Crystal	System	Method	Remark	Result
amorphous InGaZnO4	Ga atom (bonded to 4 O; 3.45 Å from the defect) at an O vacancy (charge 0; the missing O was bonded to 1 In, 1 Ga and 1 Zn; nearest metals Ga at 1.8 Å, In at 2.1 Å, Zn at 2.4 Å, Ga at 2.8 Å and Ga at 3.2 Å)	HSE06 on r2SCAN geometries	such values missed their lab check; a learned potential made the glass; it may ionize in a larger cell	⁷¹Ga quadrupolar coupling constant C_Q 18.3 MHz
non-crystalline SiO2 carrying 4.1 OH per nm² of surface	Cl atom (bonded to Ta; Cl-Ta 2.26 Å) of intact adsorbed TaCl5, adsorbed at an areal density of 0.69/nm²	HSE06 ΔSCF on r2SCAN+rVV10 geometries	its lab check passed, but had no case like this; one small patch, and a learned potential made the glass; the surface is metastable, as it has a lower form	binding energy Eb of the chlorine 2p3/2 level with respect to the vacuum level of the surface without adsorbates (calibrated to one measured line) 205.11 eV
bare Ru(0001)	reaction RuCpEt(CO)2 → Ru(C5H5)Et(CO)* + CO* (RuCpEt(CO)2 = dicarbonyl(cyclopentadienyl)(ethyl)ruthenium) at a full inhibitor layer of bis(dimethylamino)dimethylsilane (bound by SiMe2(NMe2)2 → SiC6H17N2* + ½ H2; 1.9 per nm²), less one molecule per cell,, 1.57 nm² cell	optB88-vdW//r2SCAN+rVV10	not checked against measurements; an unconfirmed saddle	saddle-point energy relative to the isolated reactants -2.05 eV; reaction barrier from the adsorbed state 0.03 eV; shift of the transition-state energy by the inhibitor, inhibited less uninhibited surface, each at its best site 0.51 eV
bare Si(111), with adatoms and rest atoms (2×2)	surface Si atom (bonded to 3 Si, and to Hf of the adsorbate; 0.3 Å above the adsorbate-free surface's top heavy atom) beside reacted HfCl4 (split into Cl3Hf (on Si) and Cl (on Si)), coverage 0.65 per nm²	PBEsol ΔSCF on r2SCAN+rVV10 geometries	its lab check passed, but had no case like this; the real surface's full reconstruction is left out; other products may be lower	binding energy Eb of the silicon 2p3/2 level with respect to the vacuum level of the surface without adsorbates (calibrated to one measured line) 104.56 eV; Si 2p3/2 binding energy shift relative to the substrate peak 0.34 eV